Calculated properties

r2SCAN+D3(BJ) run on VReSe4 (space group Cm) finished: mean atomic volume = 20.2 A^3/atom
HSE06 run on B2 GaCo (space group #221), -1.5% (111) biaxial strain finished: density of states within about 0.2 eV of the Fermi energy = 0.263 states/eV per atom, avg. Fermi velocity v_F = 3.855 10⁵ m/s, strain energy per atom = 6.131 meV atom⁻¹, ⟨σ_∥⟩ (tension positive) = -6.002 GPa
PBEsol run on Al₃In₂PAs₄ (space group #44), +1% (001) biaxial strain (remark: doubtful) finished: one-third of the trace of the high-frequency dielectric tensor = 11.12, direction-averaged n(0) = 3.335
EAM (force field) run on Au₅AgCo (space group #160) (remark: without LO-TO splitting) finished: top zone-centre optical mode = 215 cm⁻¹
r2SCAN run on PbLa (space group #221) finished: density of states within about 0.2 eV of the Fermi energy = 1.301 states/eV per atom, avg. Fermi velocity v_F = 4.132 10⁵ m/s
r2SCAN+D3(BJ) run on TaHf₂S₅Te (space group #156), +0.8% (0001) biaxial strain finished: unit cell dimension a = 3.607 Å, cell length c = 18.15 Å, ρ = 6.706 g/cc, mean nearest-neighbor separation = 2.557 Å, smallest first-neighbour distance of sulfur = 2.497 Å, longest S–neighbour distance in the first coordination sphere = 2.538 Å
r2SCAN run on Na3Mn2BiO6 (space group C2/m), at 5 GPa finished: magnetic moment = 0.00 μB/atom
PBEsol run on Al₂PtRu (space group #123), P4/mmm ordered phase, 67% dissimilar pairs finished: mean atomic volume = 13.5 A^3/atom